DFT results

[HSE06 hybrid DFT] BiAlF6 (R-3), at 12 GPa: change in volume = -26.51 %
[r2SCAN meta-GGA] Rh5Cu (P4/mmm), at 4 GPa: change in volume = -1.510 %
[r2SCAN meta-GGA] LiO (P-6m2), at 12 GPa: change in volume = -10.24 %
[r2SCAN meta-GGA] SnSiGe2 (P3m1), at 1.5 GPa: change in volume = -2.162 %
[HSE06 hybrid DFT] CsNbCl6 (R-3), at 8 GPa: change in volume = -29.85 %
[HSE06+D3] LaHBrI (R3m), at 1 GPa: change in volume = -5.187 %
[r2SCAN meta-GGA] Al5P2AsN2 (I-4m2), at 6 GPa: change in volume = -4.540 %
[r2SCAN meta-GGA] ordered ZnS0.75Se0.25 (P-4m2), at 8 GPa: change in volume = -8.426 %